Simulation summary

Crystal  Space group  Case  Theory  Result
HoNaO2  C2/m  P2/m order with 50% unlike pairs  HSE  calculated band gap 5.33 eV
ordered LiIn0.5Ga0.5SeTe  Aem2  -  r²SCAN  energy of formation -0.87 eV per atom
Ni4AgCo3  P4/mmm  on the lattice of Co3CuNi4  GGA-PBEsol  density of states within about 0.2 eV of the Fermi level 1.026 states/eV per atom; spin polarisation near the Fermi level -70.52 %; largest spin moment on one atom 1.629 μB
Fe3ZnGe2  P6/mmm  -  GGA-PBEsol  volume 13.9 Å³ per atom